Computed values

* 4H-silicon carbide, F–Sc complex (F_{C}–Sc_{Si}), 4H polytype, charge +1, spin 1/2, on the hexagonal site of C and the quasi-cubic site of Si, about Cs symmetry, nucleus: C with 4 Si at 1.86 to 1.90 Å, 1.86 Å from the atom with the most spin, mean of 2 alike: DD-PBE0 on HSE06 geometries isotropic ¹³C hyperfine coupling constant 5.40 MHz, dipolar ¹³C hyperfine coupling constant T (A∥ = a_iso + 2T) 3.81 MHz, spin-up minus spin-down electron count in the atom's Voronoi cell 0.036 electrons
* C (carbon) in Fd-3m, No. 227, Si–vacancy complex (Si_{C}–Va_{C}), charge 0, spin 1, about D3d symmetry, nucleus: C with 3 C at 1.52 to 1.54 Å and 1 Si at 1.99 Å, with the most spin, mean of 6 alike: r²SCAN on HSE06 geometries (remark: in a test radical the isotropic part was over 25% off the all-electron value) isotropic ¹³C hyperfine coupling constant 38.6 MHz, dipolar ¹³C hyperfine coupling constant T (A∥ = a_iso + 2T) 11.2 MHz